[r2SCAN+U] NiVF6 (nickel vanadium fluoride) [R-3, rhombohedral]: calculated density = 3.87 g/cc, energy relative to competing phases = -20 meV atom⁻¹
[r2SCAN meta-GGA] ZnMgSiTe4 [I-4, tetragonal]: calculated density = 4.75 g/cc, energy relative to competing phases = 32 meV atom⁻¹, cohesion energy = 2.89 eV/atom
[r2SCAN meta-GGA] LiNdSb2 (lithium neodymium antimonide) [P4/nmm, tetragonal], (111) facet: surface energy = 0.81 J m-2
[r2SCAN meta-GGA] MgAuZn [Pnma]: mean atomic volume = 17.6 A^3/atom